Compound  Case  Theory  Remark  ¹¹⁵In NMR quadrupolar coupling parameter C_Q [MHz]
amorphous InGaZnO4 of low density (5.24 g/cm³)  In atom (bonded to 5 O at 2.03 to 2.29 Å), defect-free, quenched sample 1  LAK on r2SCAN geometries  such values missed their lab check, which had only other elements; a learned potential made the glass  -215